{"formula": "MnFe₄ (0 0 1)", "sg": "I4/mmm", "case": "7.0 Å thick film", "xc": "PBEsol+DMFT", "largest local d moment surviving at long times in the paramagnet [Bohr magnetons]": 2.605, "largest instantaneous d-shell moment m_inst [Bohr magnetons]": 2.807}
{"formula": "V2W3CN4", "sg": "P3m1", "xc": "PBEsol+DMFT", "largest local d moment surviving at long times in the paramagnet [Bohr magnetons]": 0.159, "largest instantaneous d-shell moment m_inst [Bohr magnetons]": 1.722}